With WC, we obtain for Fe₂Ni₃Cu [P4/mmm] a magnetization M of 1.1 Bohr magnetons per atom.
With v2-sregTM, we obtain for Rh₂MnAl [P4/mmm] a magnetization M of 1.0 Bohr magnetons per atom.
With HISS, we obtain for CrSn₄ [Im3̄m] (with the lattice vectors of CrAl₄) a magnetization M of 0.5 Bohr magnetons per atom.
With DFT (r2SCAN), we obtain for CsMnSe₂ [I4̄m2] a magnetization M of 1.0 Bohr magnetons per atom.
With r²SCAN+rVV10, we obtain for TiVCo₂Bi₂ [P4̄m2] (with the lattice vectors of TiVCo₂Sb₂) a magnetization M of 0.2 Bohr magnetons per atom.
With GAM, we obtain for Co₄AlIn₂Ge [Pmmm] a magnetization M of 0.3 Bohr magnetons per atom.
Calculations on AuNiO2 [R-3m] with GAM yield a magnetization M of 0.2 Bohr magnetons per atom.
With vdW-DF, we obtain for Co₂ZnSn [I4/mmm] a magnetization M of 0.1 Bohr magnetons per atom.
Calculations on Pt7Ni [Fm-3m] with LAK (remark: doubtful) yield a magnetization M of 0.6 Bohr magnetons per atom.
With rVV10, we obtain for GdHAt2 [P63/mmc] a magnetization M of 1.8 Bohr magnetons per atom.
Calculations on CoIn [Pm3̄m] with r²SCAN+rVV10 yield a magnetization M of 0.4 Bohr magnetons per atom.
With SCAN, we obtain for MnZn₂CoSe₄ [P4̄2m] (under uniaxial strain of +1.5% in the [001] direction, other dimensions fixed) a magnetization M of 1.0 Bohr magnetons per atom.
Calculations on MnRh2Al3 [P4/mmm] (+0.75% biaxial strain in the (001) plane) with HISS yield a magnetization M of 0.5 Bohr magnetons per atom.
Calculations on LaMnAsO₆ [P312] (with the lattice vectors of LaMnSbO₆) with DFT (PBEsol) yield a magnetization M of 0.3 Bohr magnetons per atom.
With DFT (PBEsol), we obtain for MnGa2Se4 [I-4] (-1.2% biaxial strain in the (001) plane) a magnetization M of 0.7 Bohr magnetons per atom.
Calculations on Rb₂VI₃F [Immm] with DFT (r2SCAN) yield a magnetization M of 0.4 Bohr magnetons per atom.
With r²SCAN+rVV10, we obtain for CrRh4CuGa2 [P4/mmm] (at 10 GPa) a magnetization M of 0.0 Bohr magnetons per atom.
Calculations on Cd2MnS3 [P63mc] with HLE17 (remark: not the ground state) yield a magnetization M of 0.8 Bohr magnetons per atom.
Calculations on BaIr2Co [R3m] with DFT (r2SCAN) yield a magnetization M of 0.6 Bohr magnetons per atom.
With OFR2, we obtain for VZrCrRu [P4mm] (with the lattice vectors of TaZrCrRu) (remark: doubtful) a magnetization M of 0.2 Bohr magnetons per atom.
With hybrid DFT (HSE06), we obtain for MnAl [Pm3̄m] a magnetization M of 1.8 Bohr magnetons per atom.
Calculations on VTe₂ [R3m] (with the lattice vectors of TaTe₂) with DFT (LDA) yield a magnetization M of 0.3 Bohr magnetons per atom.
With r²SCAN+SOC, we obtain for Cr₅Pt [Cmmm] (remark: doubtful) a magnetization M of 0.6 Bohr magnetons per atom.
Calculations on NiPt [Pm3̄m] (with the lattice vectors of NiAl) with HISS yield a magnetization M of 0.7 Bohr magnetons per atom. When unstrained NiPt (disordered, Fm-3m) is measured, the saturation moment per atom is 0.25 μB (disordered, vibrating sample magnetometer).
With DFT (PBEsol), we obtain for TaPd₂Ni [P4/mmm] a magnetization M of 0.1 Bohr magnetons per atom.
Calculations on Co₅Si [Amm2] with HISS (remark: doubtful: the cell isn't fully relaxed) yield a magnetization M of 1.6 Bohr magnetons per atom.
With DFT (PBEsol), we obtain for Mn₅Si [R32] a magnetization M of 0.1 Bohr magnetons per atom.
Calculations on Ba2MnO3 [Immm] (on the lattice of Sr2MnO3) with DFT (PBEsol) yield a magnetization M of 0.5 Bohr magnetons per atom.
Calculations on GdVO₄ [P4/nbm] (under uniaxial strain of -3% in the [110] direction, other dimensions fixed) with HISS yield a magnetization M of 1.2 Bohr magnetons per atom.
Calculations on FeRhPt₄ [Amm2] with HISS yield a magnetization M of 1.2 Bohr magnetons per atom.
With optPBE-vdW, we obtain for ScMnNi2 [P4/mmm] a magnetization M of 1.0 Bohr magnetons per atom.
With DFT (PBEsol), we obtain for ErFe₂Si₂ [I4/mmm] ((001) in-plane biaxial strain of +2%, no out-of-plane cell relaxation) a magnetization M of 0.6 Bohr magnetons per atom.